Simulation summary

Formula	Space group	Method	Heat of formation [eV atom⁻¹]
trigonal TaAl₃Ca₃Si₂O₁₄	P321, No. 150	hybrid DFT (HSE06)	-3.2
Ag4Bi2O5	Pnna	DFT (r2SCAN)	-0.7